[DFT-HSE06] monoclinic hafnia [No. 14], In_Hf-Ta_Hf associate, charge +1, spin 1/2, about C1 symmetry, nucleus: O with 1 Ta at 2.03 Å, 1 Hf at 2.04 Å and 1 In at 2.11 Å, 2.81 Å from the atom with the most spin: isotropic ¹⁷O hyperfine coupling a = -2.95 MHz, axial ¹⁷O hyperfine coupling b (A∥ = a + 2b) = -3.04 MHz, quadrupole coupling eQVzz/h of ¹⁷O = 1.71 MHz, field-gradient asymmetry η = 0.86, net spin on the atom (in its Voronoi cell) = 0.015 electrons, net p spin on the atom (in its PAW sphere) = 0.014 electrons
[PBEsol on HSE06 geometries] bixbyite yttria, V_O-V_Y associate, charge 0, spin 1/2, on the Y site with 6 O at a mean 2.28 Å, about C1 symmetry, nucleus: O with 4 Y at 2.28 to 2.32 Å, 2.81 Å from the atom with the most spin (remark: this charge is never the stable one): isotropic ¹⁷O hyperfine coupling a = -10.4 MHz, axial ¹⁷O hyperfine coupling b (A∥ = a + 2b) = -15.9 MHz, quadrupole coupling eQVzz/h of ¹⁷O = 1.21 MHz, net spin on the atom (in its Voronoi cell) = 0.103 electrons
[PBEsol on HSE06 geometries] alpha-quartz silicon dioxide, B_Si-S_O associate, charge 0, spin 1/2, about C1 symmetry, nucleus: O with 2 Si at 1.61 to 1.62 Å, 2.96 Å from the atom with the most spin: isotropic ¹⁷O hyperfine coupling a = -0.59 MHz, axial ¹⁷O hyperfine coupling b (A∥ = a + 2b) = -4.45 MHz, quadrupole coupling eQVzz/h of ¹⁷O = -4.85 MHz, net spin on the atom (in its Voronoi cell) = 0.026 electrons
[r2SCAN on HSE06 geometries] alpha-aluminum oxide [No. 167], Ge_Al-La_Al associate, charge 0, spin 1/2, about C1 symmetry, nucleus: O with 3 Al at 1.87 to 2.00 Å and 1 Ge at 2.15 Å, 2.15 Å from the atom with the most spin (remark: this charge is never the stable one; in a test radical the isotropic part was over 25% off the all-electron value): isotropic ¹⁷O hyperfine coupling a = -46.9 MHz, axial ¹⁷O hyperfine coupling b (A∥ = a + 2b) = -8.92 MHz
[DD-PBE0 on HSE06 geometries] rutile germania, point defect Cu_Ge, charge -2, spin 1/2, about C2h symmetry, nucleus: O with 2 Ge at 1.82 to 1.83 Å and 1 Cu at 1.95 Å, 1.95 Å from the atom with the most spin, mean of 2 alike: isotropic ¹⁷O hyperfine coupling a = -54.9 MHz, axial ¹⁷O hyperfine coupling b (A∥ = a + 2b) = -10.6 MHz, quadrupole coupling eQVzz/h of ¹⁷O = 7.39 MHz, net spin on the atom (in its Voronoi cell) = 0.057 electrons
[DD-PBE0 on HSE06 geometries] m-zirconium dioxide, Nb_Zr-Si_Zr associate, charge 0, spin 1/2, about C1 symmetry, nucleus: O with 1 Si at 1.68 Å, 2 Zr at 2.36 to 2.82 Å and 1 Nb at 2.51 Å, 2.51 Å from the atom with the most spin: isotropic ¹⁷O hyperfine coupling a = -2.92 MHz, axial ¹⁷O hyperfine coupling b (A∥ = a + 2b) = -1.51 MHz, quadrupole coupling eQVzz/h of ¹⁷O = -5.21 MHz, net spin on the atom (in its Voronoi cell) = 0.014 electrons
[PBEsol on HSE06 geometries] ordered Hf0.5Zr0.5O2 [No. 7], point defect Mn_Hf, polar orthorhombic phase, Hf and Zr in alternate (001) planes, charge -2, spin 5/2, about C1 symmetry, nucleus: O with 1 Hf at 2.08 Å, 2 Zr at 2.11 to 2.20 Å and 1 Mn at 2.34 Å, 2.34 Å from the atom with the most spin: isotropic ¹⁷O hyperfine coupling a = -6.50 MHz, axial ¹⁷O hyperfine coupling b (A∥ = a + 2b) = -1.27 MHz, quadrupole coupling eQVzz/h of ¹⁷O = 1.00 MHz, net spin on the atom (in its Voronoi cell) = 0.043 electrons
[PBEsol on HSE06 geometries] beta-Ga2O3 [C2/m], Pd on Ga's site, charge -1, spin 1, on the Ga site with 6 O at a mean 2.00 Å, about Cs symmetry, nucleus: O with 3 Ga at 1.84 to 2.03 Å and 1 Pd at 2.17 Å, 2.17 Å from the atom with the most spin, mean of 3 alike: isotropic ¹⁷O hyperfine coupling a = -31.6 MHz, axial ¹⁷O hyperfine coupling b (A∥ = a + 2b) = -8.12 MHz, quadrupole coupling eQVzz/h of ¹⁷O = -2.64 MHz, net spin on the atom (in its Voronoi cell) = 0.099 electrons
[DFT-HSE06] MgO [Fm-3m], B on Mg's site next to a vacancy of O, charge 0, spin 1/2, about Cs symmetry, nucleus: O with 5 Mg at 1.98 to 2.06 Å, 2.75 Å from the atom with the most spin: isotropic ¹⁷O hyperfine coupling a = -15.7 MHz, axial ¹⁷O hyperfine coupling b (A∥ = a + 2b) = -2.37 MHz, quadrupole coupling eQVzz/h of ¹⁷O = 1.26 MHz, field-gradient asymmetry η = 0.15, net spin on the atom (in its Voronoi cell) = 0.020 electrons, net s spin on the atom (in its PAW sphere) = 0.002 electrons
[r2SCAN on HSE06 geometries] InGaZnO4 [P2/m], Re on Ga's site, Ga and Zn ordered in rows, charge +2, spin 1, about Cs symmetry, nucleus: O with 1 Re at 1.96 Å and 3 In at 2.25 to 2.31 Å, 1.96 Å from the atom with the most spin (remark: in a test radical the isotropic part was over 25% off the all-electron value): isotropic ¹⁷O hyperfine coupling a = -8.00 MHz, axial ¹⁷O hyperfine coupling b (A∥ = a + 2b) = 4.33 MHz
[PBEsol on HSE06 geometries] hexagonal lanthana [No. 164], Hf_La-V_O associate, charge -2, spin 3/2, on the O site with 4 La at a mean 2.39 Å, about C3v symmetry, nucleus: O with 5 La at 2.42 to 2.80 Å, 5.28 Å from the atom with the most spin, mean of 3 alike (remark: the ground state is unsure): isotropic ¹⁷O hyperfine coupling a = 0.59 MHz, axial ¹⁷O hyperfine coupling b (A∥ = a + 2b) = 0.08 MHz, quadrupole coupling eQVzz/h of ¹⁷O = 0.92 MHz, net spin on the atom (in its Voronoi cell) = -0.002 electrons